Calculated properties

PBE run on HfPtSi [F-43m] finished: elastic tensor component C44 = 80.82 GPa, ν_H = 0.322, longitudinal acoustic velocity (polycrystalline average) = 4.615 km s⁻¹, transverse acoustic velocity v_T in polycrystalline form = 2.364 km s⁻¹, Debye temperature (elastic) = 296.1 K
MACE-MPA-0 (machine-learned potential) run on NbO6Sr2Ti [No. 123] finished: elastic tensor component C44 = 76.35 GPa, ν_H = 0.278, longitudinal acoustic velocity (polycrystalline average) = 7.461 km s⁻¹, transverse acoustic velocity v_T in polycrystalline form = 4.138 km s⁻¹, Debye temperature (elastic) = 583.8 K
SevenNet-l3i5 (machine-learned potential) run on Ni5Pd [No. 187] finished: elastic tensor component C44 = 58.86 GPa
PET-OMAD-S+D3(BJ) (machine-learned potential) run on wurtzite AlSb [P63mc] finished: elastic tensor component C44 = 23.55 GPa, ν_H = 0.284, empirically estimated Vickers hardness = 4.154 GPa, longitudinal acoustic velocity (polycrystalline average) = 4.561 km s⁻¹, transverse acoustic velocity v_T in polycrystalline form = 2.504 km s⁻¹, Debye temperature (elastic) = 273.2 K [measured: AlSb (F-43m): longitudinal speed of sound = 4.85 km/s (298 K), transverse speed of sound = 2.84 km/s; AlSb (zinc blende, F-43m): microindentation hardness = 400 kgf/mm² (20 g load, PMT-3 microhardness tester); AlSb (zincblende, F-43m): Poisson's ratio = 0.33, Debye temperature = 292 K (300 K)]
PET-MAD-S 1.6 (machine-learned potential) run on InSi2NbO8 [I-4m2] finished: elastic tensor component C44 = 92.71 GPa, ν_H = 0.310, longitudinal acoustic velocity (polycrystalline average) = 8.328 km s⁻¹, transverse acoustic velocity v_T in polycrystalline form = 4.370 km s⁻¹, Debye temperature (elastic) = 661.8 K
PET-OMat-S (machine-learned potential) run on aluminum nitride finished: elastic tensor component C44 = 110.5 GPa [measured: C44 = 118 GPa (hexagonal, single crystal, 298 K)]
MACE-MPA-0 (machine-learned potential) run on Fe3GaO6 [No. 146] finished: elastic tensor component C44 = 56.61 GPa, ν_H = 0.322, longitudinal acoustic velocity (polycrystalline average) = 6.731 km s⁻¹, transverse acoustic velocity v_T in polycrystalline form = 3.451 km s⁻¹, Debye temperature (elastic) = 523.7 K
PET-OMat-S (machine-learned potential) run on Ga4Al3N7 [R3m] finished: elastic tensor component C44 = 99.54 GPa, ν_H = 0.235, empirically estimated Vickers hardness = 17.22 GPa, longitudinal acoustic velocity (polycrystalline average) = 8.271 km s⁻¹, transverse acoustic velocity v_T in polycrystalline form = 4.866 km s⁻¹, Debye temperature (elastic) = 716.1 K
PBE run on As3GaIn2 [No. 156], lattice parameters set to In2GaSb3 values finished: elastic tensor component C44 = 18.57 GPa, ν_H = 0.030, longitudinal acoustic velocity (polycrystalline average) = 3.086 km s⁻¹, transverse acoustic velocity v_T in polycrystalline form = 2.148 km s⁻¹, Debye temperature (elastic) = 213.7 K
PBE run on Al2PtRh [No. 123] finished: elastic tensor component C44 = 90.02 GPa
MACE-MPA-0 (machine-learned potential) run on F12SnTiTl4 [No. 164] finished: elastic tensor component C44 = 9.52 GPa, ν_H = 0.343, longitudinal acoustic velocity (polycrystalline average) = 2.489 km s⁻¹, transverse acoustic velocity v_T in polycrystalline form = 1.217 km s⁻¹, Debye temperature (elastic) = 155.6 K
GFN1-xTB (tight binding) run on CGe3 [No. 115] finished: elastic tensor component C44 = 50.23 GPa, ν_H = 0.290, empirically estimated Vickers hardness = 7.052 GPa, longitudinal acoustic velocity (polycrystalline average) = 5.499 km s⁻¹, transverse acoustic velocity v_T in polycrystalline form = 2.991 km s⁻¹, Debye temperature (elastic) = 377.1 K